Calculated properties

- gaseous TeO3, name: tellurium trioxide: binary-encounter-Bethe (BEB) theory on Hartree-Fock orbitals with an ωB97M-V threshold (remark: not checked against measurements) peak total electron-impact ionization cross section 7.37 Å², electron energy at the peak of the ionization cross section 92 eV
- gaseous P(SiH3)3, name: tris(silyl)phosphine: binary-encounter-Bethe (BEB) theory on Hartree-Fock orbitals with an ωB97M-V threshold (remark: not checked against measurements) peak total electron-impact ionization cross section 16.5 Å², electron energy at the peak of the ionization cross section 60 eV
- gaseous GaMe(OiPr), name: isopropoxo(methyl)gallium: binary-encounter-Bethe (BEB) theory on Hartree-Fock orbitals with an ωB97M-V threshold (remark: not checked against measurements) peak total electron-impact ionization cross section 15.4 Å², electron energy at the peak of the ionization cross section 78 eV
- gaseous BiPh2, name: diphenylbismuth: binary-encounter-Bethe (BEB) theory on Hartree-Fock orbitals with an ωB97M-V threshold (remark: not checked against measurements) peak total electron-impact ionization cross section 29.5 Å², electron energy at the peak of the ionization cross section 70 eV